Simulation summary

Crystal  Space group  System  Theory  Remark  Largest shift of a host atom [Å]
intermetallic Ag₅CuSn₂  Pmm2  point defect Oᵢ⁰, periodic cell with 32 atoms  PBEsol  -  0.449
Hf₂CO  R-3m  point defect Nᵢ⁰, periodic cell with 28 atoms  PBEsol  -  1.968
tungsten chromium telluride WCrTe₄  P-6m2  point defect Teᵢ⁰, periodic cell with 24 atoms  rev-vdW-DF2  -  1.760
LaMo6S8  R-3  neutral S interstitial, 30-atom cell  PBE  -  0.665
InAlNSb  P3m1  neutral N vacancy, 36-atom cell  PBEsol  -  0.892
silica (SiO₂)  Fddd  point defect Hᵢ⁰, periodic cell with 36 atoms  r2SCAN  doubtful: the cells may differ in a second way, such as a distortion that only some of them made, so their differences needn't come from the stated change  0.317
strontium platinum gold arsenide Sr₄PtAu₃As₄  P6₃/mmc  point defect Srᵢ⁰, periodic cell with 24 atoms  PBE  -  1.110
WMoSSe₃  P3m1  point defect Moᵢ⁰, periodic cell with 24 atoms  rVV10  doubtful: the cells may differ in a second way, such as a distortion that only some of them made, so their differences needn't come from the stated change  1.325